Computed values

[r²SCAN] LaScAgGa (F-43m, no. 216): plasma frequency = 2.54 eV, rms Fermi velocity = 2.75 ×10⁵ m/s, resistivity times mean free path = 23.3 ×10⁻¹⁶ Ω m²
[r²SCAN] CrAs2 (C2/m): plasma frequency = 2.70 eV, rms Fermi velocity = 3.69 ×10⁵ m/s, resistivity times mean free path = 26.5 ×10⁻¹⁶ Ω m², lowest plasma frequency = 1.66 eV, highest plasma frequency = 3.64 eV, resistivity times mean free path along best axis = 14.5 ×10⁻¹⁶ Ω m²
[r²SCAN] Au6ZnAl (P-6m2): plasma frequency = 7.36 eV, rms Fermi velocity = 11.3 ×10⁵ m/s, resistivity times mean free path = 10.7 ×10⁻¹⁶ Ω m², lowest plasma frequency = 6.69 eV, highest plasma frequency = 8.55 eV, resistivity times mean free path along best axis = 8.32 ×10⁻¹⁶ Ω m²
[r²SCAN] SrCa₃Pd (Pm-3m, no. 221): plasma frequency = 3.37 eV, rms Fermi velocity = 5.93 ×10⁵ m/s, resistivity times mean free path = 26.8 ×10⁻¹⁶ Ω m², spin polarisation of current = -41 %
[r²SCAN] BaRh2AsP (I4mm): plasma frequency = 4.05 eV, rms Fermi velocity = 4.44 ×10⁵ m/s, resistivity times mean free path = 14.6 ×10⁻¹⁶ Ω m², lowest plasma frequency = 3.62 eV, highest plasma frequency = 4.25 eV, resistivity times mean free path along best axis = 13.3 ×10⁻¹⁶ Ω m²
[r²SCAN] MoRh₂Pt₄ (C2/m, no. 12): plasma frequency = 4.25 eV, rms Fermi velocity = 3.53 ×10⁵ m/s, resistivity times mean free path = 10.8 ×10⁻¹⁶ Ω m², lowest plasma frequency = 3.99 eV, highest plasma frequency = 4.50 eV, resistivity times mean free path along best axis = 9.85 ×10⁻¹⁶ Ω m²
[r²SCAN] CoNiZn₆ (I4/mmm, no. 139): plasma frequency = 5.65 eV, rms Fermi velocity = 7.58 ×10⁵ m/s, resistivity times mean free path = 12.4 ×10⁻¹⁶ Ω m², lowest plasma frequency = 5.43 eV, highest plasma frequency = 5.76 eV, resistivity times mean free path along best axis = 12.0 ×10⁻¹⁶ Ω m²
[r²SCAN] Cs₅Au₂Po (I4/mcm, no. 140): plasma frequency = 1.38 eV, rms Fermi velocity = 2.34 ×10⁵ m/s, resistivity times mean free path = 69.3 ×10⁻¹⁶ Ω m², lowest plasma frequency = 1.33 eV, highest plasma frequency = 1.41 eV, resistivity times mean free path along best axis = 62.7 ×10⁻¹⁶ Ω m²
[r²SCAN] Zr₅VSb₂ (I4/mcm, no. 140): plasma frequency = 2.73 eV, rms Fermi velocity = 2.65 ×10⁵ m/s, resistivity times mean free path = 20.1 ×10⁻¹⁶ Ω m², lowest plasma frequency = 1.90 eV, highest plasma frequency = 3.89 eV, resistivity times mean free path along best axis = 11.1 ×10⁻¹⁶ Ω m²
[r²SCAN] Sc₄NiRu₃ (P4/mmm, no. 123): plasma frequency = 5.04 eV, rms Fermi velocity = 6.07 ×10⁵ m/s, resistivity times mean free path = 12.7 ×10⁻¹⁶ Ω m², lowest plasma frequency = 5.02 eV, highest plasma frequency = 5.07 eV, resistivity times mean free path along best axis = 12.6 ×10⁻¹⁶ Ω m²
[r2SCAN+rVV10] Y₆PtTe₃Se₂ (C2/m, no. 12): plasma frequency = 2.26 eV, rms Fermi velocity = 3.44 ×10⁵ m/s, resistivity times mean free path = 35.9 ×10⁻¹⁶ Ω m², lowest plasma frequency = 1.89 eV, highest plasma frequency = 2.63 eV, resistivity times mean free path along best axis = 28.2 ×10⁻¹⁶ Ω m²
[r²SCAN] CaGa (I4/mmm, no. 139): plasma frequency = 3.65 eV, rms Fermi velocity = 4.91 ×10⁵ m/s, resistivity times mean free path = 19.1 ×10⁻¹⁶ Ω m², lowest plasma frequency = 3.17 eV, highest plasma frequency = 4.45 eV, resistivity times mean free path along best axis = 12.8 ×10⁻¹⁶ Ω m²
[r²SCAN] Rh2Si (Fm-3m): plasma frequency = 7.90 eV, rms Fermi velocity = 7.86 ×10⁵ m/s, resistivity times mean free path = 6.37 ×10⁻¹⁶ Ω m²
[r²SCAN] Cu₂AuSi (Pmm2, no. 25): plasma frequency = 7.27 eV, rms Fermi velocity = 9.94 ×10⁵ m/s, resistivity times mean free path = 9.52 ×10⁻¹⁶ Ω m², lowest plasma frequency = 7.07 eV, highest plasma frequency = 7.62 eV, resistivity times mean free path along best axis = 8.94 ×10⁻¹⁶ Ω m²
[r²SCAN] MgZr₂TiC (P4/mmm, no. 123): plasma frequency = 1.62 eV, rms Fermi velocity = 2.51 ×10⁵ m/s, resistivity times mean free path = 52.2 ×10⁻¹⁶ Ω m², lowest plasma frequency = 1.35 eV, highest plasma frequency = 1.74 eV, resistivity times mean free path along best axis = 49.2 ×10⁻¹⁶ Ω m²
[r²SCAN] ScMnZn₄ (F-43m, no. 216): plasma frequency = 2.69 eV, rms Fermi velocity = 3.16 ×10⁵ m/s, resistivity times mean free path = 22.7 ×10⁻¹⁶ Ω m²
[r²SCAN] Ti₂GaC (R-3m, no. 166): plasma frequency = 4.01 eV, rms Fermi velocity = 5.19 ×10⁵ m/s, resistivity times mean free path = 16.0 ×10⁻¹⁶ Ω m², lowest plasma frequency = 2.51 eV, highest plasma frequency = 4.58 eV, resistivity times mean free path along best axis = 12.2 ×10⁻¹⁶ Ω m²
[r²SCAN] MgNiPdIn (F-43m, no. 216): plasma frequency = 7.03 eV, rms Fermi velocity = 7.98 ×10⁵ m/s, resistivity times mean free path = 8.10 ×10⁻¹⁶ Ω m²
[r²SCAN] La₃RhPt₂In₃ (P-62m, no. 189): plasma frequency = 3.47 eV, rms Fermi velocity = 3.93 ×10⁵ m/s, resistivity times mean free path = 17.6 ×10⁻¹⁶ Ω m², lowest plasma frequency = 3.27 eV, highest plasma frequency = 3.83 eV, resistivity times mean free path along best axis = 14.7 ×10⁻¹⁶ Ω m²
[r²SCAN] Ta₁₄Ni (P4₂/mnm, no. 136): plasma frequency = 1.89 eV, rms Fermi velocity = 1.75 ×10⁵ m/s, resistivity times mean free path = 26.2 ×10⁻¹⁶ Ω m², lowest plasma frequency = 1.72 eV, highest plasma frequency = 1.96 eV, resistivity times mean free path along best axis = 24.7 ×10⁻¹⁶ Ω m²
[r²SCAN] Ag₁₂Zn₃Ga (P4/mmm, no. 123): plasma frequency = 7.51 eV, rms Fermi velocity = 11.5 ×10⁵ m/s, resistivity times mean free path = 10.4 ×10⁻¹⁶ Ω m², lowest plasma frequency = 7.27 eV, highest plasma frequency = 7.63 eV, resistivity times mean free path along best axis = 10.0 ×10⁻¹⁶ Ω m²
[r2SCAN+rVV10] Ca2Sc2Bi2S (I4/mmm): plasma frequency = 2.38 eV, rms Fermi velocity = 2.86 ×10⁵ m/s, resistivity times mean free path = 27.2 ×10⁻¹⁶ Ω m², lowest plasma frequency = 1.21 eV, highest plasma frequency = 2.79 eV, resistivity times mean free path along best axis = 20.3 ×10⁻¹⁶ Ω m²
[r²SCAN] La₂Ag₃Ga (Pmm2, no. 25): plasma frequency = 3.53 eV, rms Fermi velocity = 4.24 ×10⁵ m/s, resistivity times mean free path = 18.4 ×10⁻¹⁶ Ω m², lowest plasma frequency = 3.06 eV, highest plasma frequency = 3.82 eV, resistivity times mean free path along best axis = 16.7 ×10⁻¹⁶ Ω m²
[r²SCAN] SrAu₄In₄ (P4₂/nmc, no. 137): plasma frequency = 4.83 eV, rms Fermi velocity = 7.64 ×10⁵ m/s, resistivity times mean free path = 17.2 ×10⁻¹⁶ Ω m², lowest plasma frequency = 4.09 eV, highest plasma frequency = 5.15 eV, resistivity times mean free path along best axis = 15.3 ×10⁻¹⁶ Ω m²